Computed values

Calculations on gaseous Ti(OMe)3 (name: trimethoxotitanium) with binary-encounter-Bethe (BEB) theory on Hartree-Fock orbitals with an ωB97M-V threshold (remark: not checked against measurements; Hartree-Fock's electronic state may differ from DFT's) yield a 8 eV total electron ionisation (EI) cross-section of 0.0611 Å², a 10 eV total electron ionisation (EI) cross-section of 0.196 Å², a 12 eV total electron ionisation (EI) cross-section of 0.403 Å², a 15 eV total electron ionisation (EI) cross-section of 1.77 Å², a 20 eV total electron ionisation (EI) cross-section of 4.82 Å² and a 30 eV total electron ionisation (EI) cross-section of 9.94 Å². With rev-vdW-DF2, we obtain for the surface reaction between Al(CH3)3* and WOCl4* giving Al(CH3)3Cl* and WOCl3* on tungsten (110) (remark: this method puts whole depositions too far uphill; a bond is so stretched that an adsorbate may be little more than its pieces) a ΔE_rxn (species adsorbed separately) of -1.28 eV. Calculations on substitutional N on the O site in amorphous In-Zn-O (In:Zn = 5:1) (O position with first-shell In at 2.09, 2.14, 2.19 Å in the undefected host, E_F at the CB minimum, (1/2)N2 and (1/2)O2 as energy references) with HSE06 hybrid DFT (remark: a learned potential made the glass; not checked against measurements, and a related check on crystals missed; a single hole may be bound too weakly; one site in one model) yield a formation energy of the defect in the 0 charge state of 4.78 eV. Calculations on H_{i}–Mg_{Al} in θ-aluminium oxide in C2/m, No. 12 (lowest formation energy configuration for each q) with HSEsol (remark: the pair may not be bound; not checked against measurements) yield a lowest principal value of the force dipole tensor at defect charge q = -2, Fermi level at the top of the valence band (positive when it dilates the crystal) of 12.3 eV, an elastic dipole P_mid (intermediate eigenvalue, positive for outward expansion of the crystal), charge -2, E_F = VBM of 13.1 eV and a maximum eigenvalue of the elastic dipole tensor P_ij for q = -2 and E_F = E_VBM (positive = expansive) of 17.9 eV. Calculations on aqueous H2O2 oxidation of the Ge–H bond in the SiGe model cluster Ge(GeH3)2(SiH3)–H (oxidation by a one-step mechanism, 1 mol dm⁻³ etchant, 3 explicit water molecules added) with r²SCAN-D4/SMD//B3LYP-D4 (remark: this method missed its lab check; B3LYP-D4 and ωB97M-V disagree, so the saddle may be misplaced; ωB97M-V's barriers for Ge and SiGe are far above those from measured etch rates) yield a free energy of activation ΔG_act (25 °C, max. rise from reactants or any prior minimum) of 82.9 kJ mol⁻¹ and a log₁₀(k_TST/s⁻¹) per bond (25 °C, [etchant] = 1 M) of -1.7. Calculations on gaseous OsO2⁺ (doublet, cation of: osmium dioxide) with ωB97X-D3(BJ) yield a distance between the central Os atom and a coordinating O atom of 1.649 Å and a bond angle ∠(O–Os–O) of 118 deg. With r²SCAN+rVV10, we obtain for the reaction O-H* + HfCp(NMe2)3 → O-Hf(C5H5)(NMe2)2* + HNMe2 (HfCp(NMe2)3 = (cyclopentadienyl)tris(dimethylamido)hafnium) at a full inhibitor layer of pyrrole (bound by pyrrole + OH* → C4H4N* + H2O; 3.3 per nm²), less one molecule per cell, on amorphous HfO2 with 6.7 OH per nm² (1.19 nm² cell) (remark: not checked against measurements; an unconfirmed saddle; one patch of a glass that a learned potential made) a ΔE_TS (vs. separated reactants) of 0.09 eV, an activation energy E_a referenced to the adsorbed state of 1.47 eV and a transition-state energy difference between the inhibited and uninhibited surfaces (inhibited − uninhibited, each at its best site) of 1.82 eV. Calculations on Re_{Zn} in rhombohedral indium gallium zinc oxide in R3m, No. 160 with DD-RSH-CAM (remark: spin-orbit coupling matters here, and is left out; less sure for a partly filled d or f shell; an unsure finite-size correction; the carriers may be the host's own; a charge may not be stable; the host's gap may be too wide) yield a (+5/+4) level relative to the valence band maximum of 0.85 eV and a (+5/+4) level's depth below the conduction band minimum of 3.61 eV.